First-principles data

Crystal; System; Functional; Remark; Result
fluorine substituted on the oxygen site at the 180° domain wall on (010) in ferroelectric Pca2_1 HfO2; with the tetragonal pattern kept and the polar layers in register, charge +1, defect at (0.25, 0.75, 0.25) of the non-polar parent's cell, 3-fold O site, one defect per 53 Å² of wall, wall moving with oxygen staying in its cation tetrahedron; PBEsol on r2SCAN+rVV10 geometries; "not checked against measurements; uncorrected for its images' field, which can attract the wall"; "energy barrier for the domain wall to step through the defect in the easier direction 0.277 eV; activation energy for the domain wall to step through the defect (harder direction) 0.277 eV; largest overall uphill energy for the domain wall to get past the defect, easier of the two directions 0.285 eV; E_a for domain-wall motion past the defect (overall, hard direction) 0.289 eV"
silicon substituted on the hafnium site at the 180° domain wall on (010) in ferroelectric Pca2_1 HfO2; with the tetragonal pattern reversed and the polar layers in register, which is locally Pbca, charge 0, defect at (0, 0, 0) of the non-polar parent's cell, one defect per 53 Å² of wall, wall moving with oxygen staying in its cation tetrahedron; HSE06 on r2SCAN+rVV10 geometries; not checked against measurements; "energy barrier for the domain wall to step through the defect in the easier direction 1.158 eV; activation energy for the domain wall to step through the defect (harder direction) 1.613 eV; largest overall uphill energy for the domain wall to get past the defect, easier of the two directions 1.941 eV; E_a for domain-wall motion past the defect (overall, hard direction) 1.942 eV; intrinsic domain-wall motion barrier (no defect) for the same wall area 1.934 eV"